Q: What does DFT (r2SCAN) give for Sn3Pd2RhScY2 in #38?
A: The resistivity times mean free path along worst axis is 55.6 ×10⁻¹⁶ Ω m².

Task: estimate the DFT (r2SCAN) result for InCu2Ti2 in #127.
Answer: states at the Fermi level 0.25 per eV per atom

Task: estimate the r2SCAN+rVV10 result for C13H18Cl2FeN4O in #1.
Answer: bulk over shear modulus 2.58, longitudinal sound speed 3.76 km/s, transverse sound speed 1.90 km/s, mean sound speed 2.13 km/s, Debye temperature 294 K and minimum lattice thermal conductivity 0.91 W/(m K)

Q: What does DFT (r2SCAN) give for TaZnAl in Amm2?
A: The interband ε2 (0.5 eV) is 48, the interband ε2 (0.75 eV) is 40, the interband ε2 (1 eV) is 37, the interband ε2 (1.25 eV) is 31, the interband ε2 (1.5 eV) is 28 and the interband ε2 (2 eV) is 24.

Q: What does r2SCAN+rVV10 give for Bi2BeCs4 in #166?
A: The electron density of states mass is 0.28 m_e, the effective density of conduction states at 300 K is 3.8e+18 per cm³, the distance to the next conduction band is 1.00 eV, the hole mass is 1.7 m_e, the hole density of states mass is 3.6 m_e and the effective density of valence states at 300 K is 1.7e+20 per cm³.

Task: estimate the r2SCAN+rVV10 result for TmHoNa2Se4 in #10.
Answer: distance to the next valence band 0.00 eV

Q: What does DFT (r2SCAN) give for In2ZnRh2Mg5 in #127?
A: The electrons per atom (filled shells, Rh 4d) is 8.8, the band centre from the Fermi level (filled shells, Rh 4d) is -2.41 eV, the electrons per atom (filled shells, Zn 3d) is 10, the band centre from the Fermi level (filled shells, Zn 3d) is -7.51 eV, the electrons per atom (filled shells, In 5s) is 1.5 and the band centre from the Fermi level (filled shells, In 5s) is -5.86 eV.

Task: estimate the hybrid DFT (HSE06) result for K2Ca2OsO6 in C2/m.
Answer: calculated least direct gap 1.54 eV

Q: What does r2SCAN+rVV10 shifted to the HSE06 gap give for OsTe2Cl12 in #2?
A: The calculated onset above band gap is 0.06 eV, the onset of direct absorption at 10 per μm is 3.14 eV, the direct absorption at 589 nm is 1.7 per μm and the efficiency of an ideal solar cell 0.5 μm thick by direct absorption is 22.0 %.

Task: estimate the DFT (r2SCAN) result for Sc4InGeC2 in P-6m2.
Answer: states at the Fermi level per eV per atom of its element (Sc 3d) 0.24, states at the Fermi level per eV per atom of its element (In 5s) 0.071, states at the Fermi level per eV per atom of its element (In 5p) 0.55, states at the Fermi level per eV per atom of its element (Ge 4s) 0.021, states at the Fermi level per eV per atom of its element (Ge 4p) 0.32 and states at the Fermi level per eV per atom of its element (C 2p) 0.017

Q: What does DFT (r2SCAN) give for Al5CoTa in #123?
A: The interband ε2 (0.5 eV) is 73, the interband ε2 (0.75 eV) is 23, the interband ε2 (1 eV) is 18, the interband ε2 (1.25 eV) is 17, the interband ε2 (1.5 eV) is 17 and the interband ε2 (2 eV) is 18.

Task: estimate the DFT (r2SCAN) result for Pd6CuAg in P4/mmm.
Answer: interband ε2 (3 eV) 9.9 and interband ε2 (5 eV) 5.1